DFT results

| Crystal | Space group | Method | Formation energy [eV per atom] |
|---|---|---|---|
| YPdCu4 | R3m | MACE-MPA-0 (machine-learned potential) | -0.3 |